First-principles data

* Al2GaAs3 (Cc, no. 9): DFT (PBEsol) average distance from Al to its 4 nearest neighbors 2.459 angstrom